r2SCAN+rVV10 gives Mo(110) on MoN(10−10) (δ-MoN structure) a work of separation of 4.04 J m-2, a work of adhesion W_ad (at most 2γ_metal) of 4.04 J m-2, a Young contact angle θ_Y of 78.6 ° and an interface distance d_int of 1.62 angstrom.
r2SCAN+rVV10 predicts that CdTe(111)B with a Na₂S(111) overlayer, lattice match 2 has a work of separation of 0.685 J m-2, a shortest interatomic distance across the interface of 2.64 angstrom and an interfacial dipole of -1.97 eV.
r2SCAN+rVV10 with HSE06 band edges gives a Co(0001) contact to monolayer ZrNCl (remark: this method failed a lab check: a barrier's change between two contacts, against spectra) a Schottky barrier to the conduction band of 0.279 eV and a Schottky barrier to the valence band of 2.60 eV.
r2SCAN+rVV10 predicts that Nb6FePt (Pm-3) has a magnetic moment of 0.00 μ_B/atom.
r2SCAN+rVV10 predicts that GeSb₂Te₄(0001) with an Ag₂BaSnSe₄(010) overlayer has a work of separation of 0.249 J m-2, a shortest interatomic distance across the interface of 3.44 angstrom and an interfacial dipole of 0.189 eV.
r2SCAN meta-GGA gives the Ir₃Zr/amorphous ZrO₂ interface (remark: a learned potential made the glass) a workfunction of the detached gate metal of 3.84 eV and a work of separation with slabs frozen at the interface geometry of 3.23 J m-2.
r2SCAN+rVV10 predicts that CaTiO₃(100) with a TiRu(110) overlayer (remark: this method failed a lab check: work of separation) has a work of separation of 2.37 J m-2.
r2SCAN+rVV10 with HSE06 band edges predicts that P-3m1 SnSe2(0001) on Pnma GeSe(100) has a valence band lineup (SnSe₂ measured from GeSe) of -0.866 eV and a conduction band lineup (SnSe₂ measured from GeSe) of -0.929 eV.